At the r2SCAN meta-GGA level, Na2Au2In (space group R-3m) shows a formation enthalpy of -0.3 eV atom⁻¹.
At the r2SCAN+D4 level, TiIBr₂ (space group Cmcm) shows a formation enthalpy of -1.2 eV atom⁻¹.
According to r2SCAN+rVV10, Sb2C6AsF9 (space group P1) has a formation enthalpy of -1.6 eV atom⁻¹.
At the r2SCAN meta-GGA level, ScHfC₂ (space group P4/nmm) shows a formation enthalpy of -0.7 eV atom⁻¹.
According to r2SCAN meta-GGA, C1b MnCoSb has a formation enthalpy of -0.1 eV atom⁻¹.
At the r2SCAN+rVV10 level, Pb₂CdO₂Br₂ (space group Cmc2₁) shows a formation enthalpy of -1.3 eV atom⁻¹.
At the DFT (PBE) level, NiTi₃S₆ (space group R3̄) shows a formation enthalpy of -1.2 eV atom⁻¹.
At the r2SCAN+rVV10 level, Y₂SnSe₅ (space group C2/m) shows a formation enthalpy of -1.5 eV atom⁻¹.
At the r2SCAN+rVV10 level, Sr(OH)2·2H2O (space group Aea2) shows a formation enthalpy of -1.4 eV atom⁻¹.
At the r2SCAN meta-GGA level, LaBeAl (space group P-6m2) shows a formation enthalpy of -0.2 eV atom⁻¹.
At the r2SCAN meta-GGA level, MgMnNi₃Cu (space group R3m) shows a formation enthalpy of -0.1 eV atom⁻¹.
At the DFT (PBE) level, TiCrP (space group P6̄2m) shows a formation enthalpy of -1.0 eV atom⁻¹.
At the r2SCAN+rVV10 level, P4S5I2 (space group P1) shows a formation enthalpy of -0.1 eV atom⁻¹.
At the r2SCAN meta-GGA level, VTc2Rh (space group Pmm2) shows a formation enthalpy of -0.1 eV atom⁻¹.
At the r2SCAN meta-GGA level, Na₅Mn₂₄O₄₈ (space group P4/m) shows a formation enthalpy of -2.1 eV atom⁻¹.
At the r2SCAN+rVV10 level, Cs₂AcTe₂ (space group R3̄m) shows a formation enthalpy of -1.4 eV atom⁻¹.
According to r2SCAN meta-GGA, NaMn(SO₄)F (space group C2/c) has a formation enthalpy of -2.1 eV atom⁻¹.
According to r2SCAN meta-GGA, WCoIr₂ (space group Cmcm) has a formation enthalpy of -0.2 eV atom⁻¹.
According to r2SCAN+rVV10, tetragonal Mn₂RhSn has a formation enthalpy of -0.4 eV atom⁻¹.
At the DFT (PBE) level, Mn₂FeSi (space group F4̄3m) shows a formation enthalpy of -0.3 eV atom⁻¹.
At the r2SCAN+rVV10 level, K2PtZn (space group P-3m1) shows a formation enthalpy of -0.1 eV atom⁻¹.
At the r2SCAN meta-GGA level, Y₅Mg₉Ga₄ (space group Amm2) shows a formation enthalpy of -0.3 eV atom⁻¹.
According to r2SCAN+U, NaNi₃O₄ (space group Immm) has a formation enthalpy of -1.3 eV atom⁻¹.
According to DFT (PBE), CuSe₂O₅ (space group C2/c) has a formation enthalpy of -0.7 eV atom⁻¹.
At the DFT (PBE) level, Rb₂LiCuTe₂ (space group P4̄m2) shows a formation enthalpy of -0.8 eV atom⁻¹.
According to r2SCAN meta-GGA, AcGeO2N (space group P21) has a formation enthalpy of -2.1 eV atom⁻¹.
According to r2SCAN meta-GGA, LuReMn (space group Imma) has a formation enthalpy of -0.2 eV atom⁻¹.
At the r2SCAN meta-GGA level, Gd₂Pt₁₂B₅ (space group P1) shows a formation enthalpy of -0.6 eV atom⁻¹.
According to r2SCAN+rVV10, PbThF₆ (space group Pmc2₁) has a formation enthalpy of -3.8 eV atom⁻¹.
At the r2SCAN meta-GGA level, LiYZrO4 (space group P2/c) shows a formation enthalpy of -3.4 eV atom⁻¹.
At the r2SCAN meta-GGA level, MoAuAl (space group P4₁22) shows a formation enthalpy of 0.0 eV atom⁻¹.
At the DFT (PBE) level, NbBeSi (space group P4/nmm) shows a formation enthalpy of -0.4 eV atom⁻¹.